[HSE06 hybrid DFT] Ti5ZnSb2 (space group I4/mcm), (100) surface, 10.4 Å film: E_vac − E_F = 4.24 eV
[PET-OMat-S+D3(BJ) (machine-learned potential)] rock-salt ScN (space group Fm-3m, cubic), Re substituting for Sc, 1 in 16: substitution energy E_sub = 4.33 eV
[r2SCAN meta-GGA] ordered Mg0.125Zn0.875O (space group C2, monoclinic), neutral Zn vacancy (site 4 of 4), 32-atom cell: M_tot per cell = 2 μ_B, largest on-site spin moment = 0.317 μ_B
[mBEEF] LaNi2Zn5(010) surface (space group Immm, orthorhombic), 7.2 Å film: electronic DOS in a window of about ±0.2 eV centered on the Fermi energy = 0.536 states/eV per atom
[DFT (PBEsol)] YMoN3 (space group Pmc21, orthorhombic) (remark: without LO-TO splitting): ω_max(Γ) = 904 cm^-1
[v2-sregTM] BaRh2Sb(11-20) surface (space group R-3m, rhombohedral), 4.5 Å film: electronic DOS in a window of about ±0.2 eV centered on the Fermi energy = 0.918 states/eV per atom
[SG4] ordered Hf0.5Zr0.5RhCuZn (space group C222, orthorhombic) (remark: doubtful: it includes the strain energy of another functional's geometry): ΔH_mix relative to HfRhCuZn (I-4m2) and ZrRhCuZn (I-4m2) = 0.241 meV/atom
[mBEEF] Hf2Au8Zn (space group Immm, orthorhombic) (remark: doubtful: it includes the strain energy of another functional's geometry): E_form = -0.43 eV atom⁻¹
[HSE06 hybrid DFT] CdHg4Zn3S8 (space group P3m1), Mg substituting for Zn (site 3 of 3), 1 in 9: calculated largest energy gap near the Fermi level = 1.093 eV, calculated highest occupied to lowest unoccupied eigenvalue gap = 1.093 eV
[PET-OMat-S (machine-learned potential)] Hf3NiSi3 (space group C2/m, monoclinic), Ga substituting for Si (next to 7 Hf, 1 Ni and 1 Si), 1 in 18: substitution energy E_sub = 0.73 eV
[mBEEF] CoB (space group Cmcm, orthorhombic): electronic DOS in a window of about ±0.4 eV centered on the Fermi energy = 0.384 states/eV per atom
[r2SCAN meta-GGA] Mg6RhAg2 (space group P-3m1, trigonal), neutral Rh on the Ag site, 36-atom cell: average outward breathing displacement of the defect's nearest neighbours = -0.057 angstrom, maximum change in position of a host atom = 0.123 angstrom
[DFT (PBEsol)] Au5Cu, (010) film, about 8 Å thick ({11-20} on the underlying hexagonal axes): electronic DOS in a window of about ±0.2 eV centered on the Fermi energy = 0.334 states/eV per atom
[TM] In4S5Br, free-standing 2D crystal, middle pair (remark: doubtful: it includes the strain energy of another functional's geometry): defect–defect interaction energy (negative if attractive) = 0.027 eV
[GAM] AgAu3Al2 (space group Amm2, orthorhombic) (remark: doubtful: it relaxed to a cell whose proportions differ from the given one's by over 8%): E_form = -0.09 eV atom⁻¹
[HSE06 hybrid DFT] VCo3Si5 (space group I-4m2, tetragonal), neutral vanadium on the Co site (next to 8 Si), 36-atom cell: electronic DOS in a window of about ±0.4 eV centered on the Fermi energy = 0.254 states/eV per atom
[TASK] Ca2La3Ir2(110) surface (space group C2/m, monoclinic), 7.5 Å film: electronic DOS in a window of about ±0.2 eV centered on the Fermi energy = 0.845 states/eV per atom
[HSEsol] Li3LaAs2, (10-10)-cut slab, about 11 Å thick, with Cu for the outermost Li: calculated smallest valence-to-conduction band gap at the same k-point = 0.844 eV
[DFT (PBEsol)] ScHfZn2 (space group P4/mmm, tetragonal): E_form = -0.29 eV atom⁻¹
[HSE06 hybrid DFT] ordered Zn0.6Hg0.4Se0.4Te0.6 (space group Cm, monoclinic): E_form = -0.52 eV atom⁻¹
[r2SCAN meta-GGA] Ti2V13W12 (space group Cm, monoclinic), far pair: electronic DOS in a window of about ±0.4 eV centered on the Fermi energy = 1.058 states/eV per atom
[r2SCAN+D3(BJ)] CaP2O4H4 (space group C2/c): unit-cell parameter a = 14.87 angstrom, cell length b = 5.667 angstrom, length of lattice vector c = 6.513 angstrom
[optB88-vdW] SrHfO3 (space group Cmcm, orthorhombic), Mg substituting for Sr (4-fold site), 1 in 8: calculated largest energy gap near the Fermi level = 4.074 eV, calculated highest occupied to lowest unoccupied eigenvalue gap = 4.074 eV [measured: undoped SrHfO3 (cubic perovskite, Pm-3m): band gap 6.1 eV]
[DFT (PBEsol)] NiRh2S4 (space group Fd-3m): E_form = -0.56 eV atom⁻¹
[TM] Ga2BP3(11-20) surface (space group P3m1, trigonal), 3.6 Å film (remark: doubtful: it includes the strain energy of another functional's geometry): surface energy σ = 0.56 J/m^2
[HSE06 hybrid DFT] RbIn4I5 (space group I4/m): calculated smallest valence-to-conduction band gap at the same k-point = 2.409 eV
[DFT (PBEsol)] CuInAl (space group Ima2, orthorhombic), Zn substituting for Al, 25% Zn: electronic DOS in a window of about ±0.4 eV centered on the Fermi energy = 0.356 states/eV per atom
[r2SCAN meta-GGA] FrIBrCl (space group R3m, rhombohedral), neutral Cl self-interstitial, 32-atom cell: M_tot per cell = 1 μ_B, largest on-site spin moment = 0.421 μ_B
[GW (G₀W₀@HSE06)] Cu2HgSiS4 (space group I-42m): calculated band gap E_g = 1.46 eV
[r2SCAN meta-GGA] Ni8Si (space group I4/mmm, tetragonal): unit-cell parameter a = 7.341 angstrom, length of lattice vector c = 3.493 angstrom
[DFT (PBEsol)] YGe2TaO8 (space group I-4m2, tetragonal): optical extinction coefficient at a wavelength of 193 nm = 0.900, long-wavelength refractive index n_∞ averaged over polarisation directions = 2.125
[r2SCAN+D3(BJ)-ATM+SOC] ScHfZr6 (space group Amm2, orthorhombic), neutral Sc vacancy, 32-atom cell, from the pure elements (remark: doubtful: it includes the strain energy of another functional's geometry): formation energy = 2.92 eV